According to harmonic transition-state theory on r2SCAN+rVV10//rev-vdW-DF2, the conversion of surface-bound H₂ to 2 H adatoms on the Ru(0001) facet with an EtCp surface density of 1.3 per nm² (1.59 nm² cell) (remark: the same calculation in rev-vdW-DF2 missed its lab check on clean surfaces' barriers; an adsorbed state may be short-lived) has a decadic logarithm of the forward rate coefficient in s⁻¹ at 200 °C of 13.0, a decadic logarithm of the forward rate coefficient in s⁻¹ at 300 °C of 13.1 and a decadic logarithm of the forward rate coefficient in s⁻¹ at 400 °C of 13.1.